Computed values

Li4ZnCdGe2S8 in Amm2, orthorhombic; PET-MAD-S 1.6 (machine-learned potential); alloy formation enthalpy from the I-42m parent compounds Li2CdGeS4 and Li2ZnGeS4: 5.135 meV/atom